Computed values

- Ba2Sc2(B2O5)(BO3)2 (space group C2/c): r2SCAN meta-GGA enthalpy of formation -3.1 eV/atom
- NaSr3SbO6 (space group R-3c): r2SCAN meta-GGA enthalpy of formation -2.6 eV/atom
- Zn₄Ba₄Ge₁₉ (space group I4̄3m, no. 217): r2SCAN meta-GGA enthalpy of formation -0.3 eV/atom
- CuScSb (space group P6̄m2, no. 187): r2SCAN meta-GGA enthalpy of formation -0.7 eV/atom
- VO₂F·H₂O (space group P1, no. 1): r²SCAN+rVV10 enthalpy of formation -2.0 eV/atom
- TaSm₂PrO₇ (space group Cmcm, no. 63): PBE0 enthalpy of formation -3.5 eV/atom
- Rh₁₆Ge₁₅B (space group Pm, no. 6): r2SCAN meta-GGA enthalpy of formation -0.5 eV/atom
- BaW24Al4Ge2B24 (space group P-42m): r2SCAN meta-GGA enthalpy of formation -0.4 eV/atom
- Bi₂Pd (space group Pa3̄, no. 205), NM calculation: r2SCAN meta-GGA enthalpy of formation -0.2 eV/atom
- ZrSc₃C₂ (space group R3̄m, no. 166): r2SCAN meta-GGA enthalpy of formation -0.6 eV/atom
- TiCuCsSeS₂ (space group Pnma, no. 62): r²SCAN+rVV10 enthalpy of formation -1.3 eV/atom
- Ge12Si12O47Se (space group P1): r2SCAN meta-GGA enthalpy of formation -2.3 eV/atom
- GaCu₃Ni₉V₃ (space group P2₁/m, no. 11): r2SCAN meta-GGA enthalpy of formation -0.2 eV/atom
- MgSb₂S₄ (space group C2/m, no. 12): r2SCAN meta-GGA enthalpy of formation -0.7 eV/atom
- Ti5Ta3Al2B8C2 (space group P63/mmc): r2SCAN meta-GGA enthalpy of formation -0.9 eV/atom
- Sc8Co12ZnSi3 (space group P-3m1): r2SCAN meta-GGA enthalpy of formation -0.5 eV/atom
- RbKCuVSe4 (space group P2/c): r²SCAN+rVV10 enthalpy of formation -1.0 eV/atom
- Bi2UO6 (space group P-3m1): r2SCAN meta-GGA enthalpy of formation -2.2 eV/atom
- Be₂CaN₂ (space group I4/mcm, no. 140): r2SCAN meta-GGA enthalpy of formation -1.3 eV/atom
- Sn₃RuBa₂ (space group P6̄2m, no. 189): r2SCAN meta-GGA enthalpy of formation -0.4 eV/atom
- Rh₃Mg₂Sc (space group P3̄m1, no. 164): r2SCAN meta-GGA enthalpy of formation -0.7 eV/atom
- V₂La₂BaO₇ (space group I4/mmm, no. 139): r2SCAN meta-GGA enthalpy of formation -3.2 eV/atom
- Li2MnHfO4 (space group I-4m2): r²SCAN+U enthalpy of formation -2.8 eV/atom
- RhBO₃ (space group R3̄c, no. 167): HSE06 hybrid DFT enthalpy of formation -1.7 eV/atom
- WLa₆O₁₂ (space group R3̄, no. 148): HSE06 hybrid DFT enthalpy of formation -3.3 eV/atom [expt.: WLa6O12 (phase not stated): formation enthalpy -6412 kJ/mol]
- AlTa2N3 (space group P63/mmc): r2SCAN meta-GGA enthalpy of formation -1.4 eV/atom
- Ga₃₂As₈P₂₃N (space group I222, no. 23): r²SCANh enthalpy of formation -0.5 eV/atom
- CrRbTe₂ (space group R3̄m, no. 166): r²SCAN+rVV10 enthalpy of formation -0.8 eV/atom
- ThAs₂ (space group P4/nmm, no. 129): r2SCAN meta-GGA enthalpy of formation -1.2 eV/atom
- Al₈Mn₅ (space group I4̄3m, no. 217): r2SCAN meta-GGA enthalpy of formation -0.3 eV/atom [expt.: Al8Mn5 (R3m): formation enthalpy -40.8 kcal/mol, or -0.136 eV/atom (298 K)]
- PbBiCuO2S (space group P4/nmm): rev-vdW-DF2 enthalpy of formation -0.9 eV/atom
- Ti2CO (space group P4/nmm): r2SCAN meta-GGA enthalpy of formation -1.9 eV/atom